Computed values

## melt-quenched amorphous InGaZnO<sub>4</sub> (quench rate 270 K/ps), O atom (bonded to 1 In, 1 Ga and 1 Zn; 3.12 Å from the defect) at an O vacancy holding one H (charge -1; as H on metal; the missing O was bonded to 1 In and 2 Ga; nearest metals Ga at 1.7 Å, Ga at 1.8 Å, In at 2.5 Å, Ga at 3.4 Å and Zn at 3.4 Å)
DFT (r2SCAN) results
remark: not checked against measurements; a learned potential made the glass; metals trap two of the electrons, and in HSE06 such forms are almost never as stable as charge +1; includes a lasting rearrangement of the glass; without the cell's charged background, about 0.2 eV higher per unit of positive charge; with the core hole its sign may differ
initial-state O 1s core-level binding energy shift relative to the O average in the defect-free film: -0.25 eV
initial-state contribution to the O 1s binding energy shift, referenced to the same atom with no defect present: -0.35 eV